First-principles data

We ran HSE06 on a Zn dopant on a Fe site in Ta₄FeP in #124 (1 in 4) and found that its DOS within ~0.4 eV of EF is 0.539 states/eV per atom. We ran HISS on a Si dopant on an Al site in Sr₃Al₂SnO₉ in #164 (16.7% Si) (remark: doubtful: the average over energy may be far from the value at the Fermi level itself, and can even change the other way) and found that its DOS within ~0.4 eV of EF is 0.364 states/eV per atom. When CeOsSi₃ in #107 is calculated with mBEEF (remark: doubtful: the result may have an error that comes from the set-up or the analysis), the DOS within ~0.4 eV of EF is 1.067 states/eV per atom. We ran HISS+SOC on Pd substituting for Zr in 1T-ZrTe2 in P-3m1 (1 in 9) and found that its DOS within ~0.4 eV of EF is 0.211 states/eV per atom. When a Bi dopant on a Pt site in ZrPtSe₂Te₂ in #164 (1 in 4) is calculated with rVV10, the DOS within ~0.4 eV of EF is 0.422 states/eV per atom. When a neutral Al vacancy in MnAl2 in Fddd (24-atom cell) is calculated with r2SCAN, the DOS within ~0.4 eV of EF is 0.599 states/eV per atom, the spin polarization around the Fermi energy is -44.90 %, the net spin magnetization integrated over the cell is 20.17 μB and the largest local magnetic moment (spin contribution) is 3.118 μB. When a neutral Zn-on-Ti antisite (site 2 of 3) in Ti₅MoZn₄ in #123 (40-atom cell) is calculated with HSEsol, the DOS within ~0.4 eV of EF is 0.556 states/eV per atom. We ran r²SCAN+rVV10 on IrRh₃ in #221 and found that its DOS within ~0.4 eV of EF is 1.212 states/eV per atom. When a Ti dopant on a Mn site in L12 MnNi₃ (1 in 8) is calculated with PBEsol, the DOS within ~0.4 eV of EF is 1.061 states/eV per atom, the spin polarization around the Fermi energy is 13.80 %, the net spin magnetization integrated over the cell is 32.11 μB and the largest local magnetic moment (spin contribution) is 3.136 μB. We ran AM05 on a Ga dopant on a Sn site in YRh₂Sn in #139 (1 in 8) and found that its DOS within ~0.4 eV of EF is 0.441 states/eV per atom. When a neutral Ti vacancy in TiFe₄Au in #216 (24-atom cell) is calculated with r2SCAN (remark: doubtful), the DOS within ~0.4 eV of EF is 0.584 states/eV per atom, the spin polarization around the Fermi energy is -60.80 %, the net spin magnetization integrated over the cell is 38.16 μB and the largest local magnetic moment (spin contribution) is 2.764 μB. We ran rev-vdW-DF2 on La₈Ir₃Te₄Se in #166 and found that its DOS within ~0.4 eV of EF is 0.675 states/eV per atom.